K₃BSe₃ in P2₁/m | r2SCAN+rVV10 | V/N 29 Å^3/atom